First-principles data

At the r2SCAN meta-GGA level, CoRh3Sb4 in Pm, no. 6 shows a formation energy of -0.38 eV/atom.
According to r2SCAN+U, K2NpMoO6 in I4/mmm has a formation energy of -2.47 eV/atom.
At the r2SCAN meta-GGA level, ordered Cd0.5Zn0.5F2 in I4_1/a, no. 88 shows a formation energy of -2.52 eV/atom.
At the r2SCAN+U level, NiAlCrO4 in P4_122, no. 91 shows a formation energy of -2.42 eV/atom.
At the r2SCAN+U level, Na2FeRhO4 in P2/m shows a formation energy of -1.61 eV/atom.
According to r2SCAN meta-GGA, La3Rh2 in R-3 has a formation energy of -0.68 eV/atom.
According to r2SCAN meta-GGA, Gd4Al4O11 in P1, no. 1 has a formation energy of -3.40 eV/atom.
At the r2SCAN meta-GGA level, Sc4MgRh3 in P4/mmm, no. 123 shows a formation energy of -0.75 eV/atom.
At the r2SCAN meta-GGA level, ScPt2Si in Cmcm shows a formation energy of -1.21 eV/atom.
At the r2SCAN meta-GGA level, Zr2Ti4Co3N3 in C2/c, no. 15 shows a formation energy of -1.09 eV/atom.
According to r2SCAN meta-GGA, Rh6PtAl in C2/m, no. 12 has a formation energy of -0.27 eV/atom.
According to r2SCAN meta-GGA, MoCrFe in R-3m, no. 166 has a formation energy of 0.23 eV/atom.
According to r2SCAN meta-GGA, NaTlCeF6 in P-31c, no. 163 has a formation energy of -3.29 eV/atom.
According to r2SCAN meta-GGA, Sr2Pd3Si in R-3m, no. 166 has a formation energy of -0.68 eV/atom.
According to r2SCAN meta-GGA, PbAlRuO6 in P-31c, no. 163 has a formation energy of -1.65 eV/atom.
According to r2SCAN meta-GGA, MoPd9Ag2 in P4/mmm, no. 123 has a formation energy of -0.05 eV/atom.